tetragonal CsNiC<sub>2</sub>N<sub>2</sub>Cl (I4/mmm, tetragonal), V<sub>Cs</sub> (q = 0), 28-atom cell | PBEsol+DMFT | largest lasting moment of a d shell in the paramagnet 1.652 μB | largest instantaneous moment of a d shell 1.779 μB
Ti3GaO (Cmcm) | PBEsol+DMFT | largest lasting moment of a d shell in the paramagnet 0.183 μB | largest instantaneous moment of a d shell 1.614 μB | mass enhancement of the quasiparticles 1.250
Ti2NbMn3 (P4/mmm), neutral Nb-on-Mn antisite (next to 8 Ti), 24-atom cell | PBEsol+DMFT | largest lasting moment of a d shell in the paramagnet 1.679 μB | largest instantaneous moment of a d shell 2.532 μB
NiTi2O5 (Cmcm), (001) surface, 4.9 Å film | PBEsol+DMFT | largest lasting moment of a d shell in the paramagnet 1.874 μB | largest instantaneous moment of a d shell 1.915 μB
MoPt2Si3 (Pmc21), Sn substituting for Si (next to 1 Mo, 5 Pt and 2 Si), 1 in 12 | PBEsol+DMFT | largest lasting moment of a d shell in the paramagnet 0.083 μB | largest instantaneous moment of a d shell 1.688 μB
Mg4Co3IrSn4 (I-42m) | PBEsol+DMFT | largest lasting moment of a d shell in the paramagnet 0.295 μB | largest instantaneous moment of a d shell 1.385 μB | mass enhancement of the quasiparticles 1.386
cubic LiTiRhPb (F-43m, cubic) | PBEsol+DMFT | largest lasting moment of a d shell in the paramagnet 0.055 μB | largest instantaneous moment of a d shell 1.639 μB
tetragonal Fe<sub>5</sub>Co<sub>2</sub>Pt<sub>2</sub>Ni (P4mm, tetragonal), (110) surface plane, 3.8 Å film | PBEsol+DMFT | largest lasting moment of a d shell in the paramagnet 2.904 μB | largest instantaneous moment of a d shell 3.016 μB
tetragonal MgNiIn<sub>5</sub> (P4/mmm, tetragonal), V<sub>Ni</sub> (q = 0), 28-atom cell | PBEsol+DMFT | largest lasting moment of a d shell in the paramagnet 0.066 μB | largest instantaneous moment of a d shell 0.953 μB
tetragonal CuAgMnSiS<sub>4</sub> (I-4, tetragonal) | PBEsol+DMFT | largest lasting moment of a d shell in the paramagnet 4.802 μB | largest instantaneous moment of a d shell 4.823 μB
tetragonal MnCoAl (P4/nmm, tetragonal) | PBEsol+DMFT | largest lasting moment of a d shell in the paramagnet 0.695 μB | largest instantaneous moment of a d shell 2.013 μB | mass enhancement of the quasiparticles 2.174
hexagonal BaY<sub>3</sub>Ru (P6<sub>3</sub>/mmc, hexagonal), V<sub>Ba</sub> (q = 0), 30-atom cell | PBEsol+DMFT | largest lasting moment of a d shell in the paramagnet 0.015 μB | largest instantaneous moment of a d shell 1.443 μB